Calculated properties

* bare Ru(0001) surface, reaction MoO2Cl2 → MoO2Cl* + Cl* at a full inhibitor layer of butanal (bound by butanal → C4H7O* + ½ H2; 3.8 per nm²), 10 Pa gas pressure, 1.57 nm² cell: transition-state theory on rev-vdW-DF2//r2SCAN+rVV10 (remark: not checked against measurements; from a constrained structure, not a true saddle; no saddle was found; the product can fall back, so it assumes a further step that takes 1 s; with estimated vibrations) log10 of net reaction events per site per second at 250 °C, disregarding competing reactions -3.0, log10 of net reaction events per site per second at 400 °C, disregarding competing reactions -5.4, log10 of net reaction events per site per second at 550 °C, disregarding competing reactions -6.8